Simulation summary

* Pb3Zr2TiO12 (P2/c): DD-RSH-CAM with spin-orbit coupling theoretical difference between the lowest direct and fundamental band gaps (E_dir − E_g) in DD-RSH-CAM 0.00 eV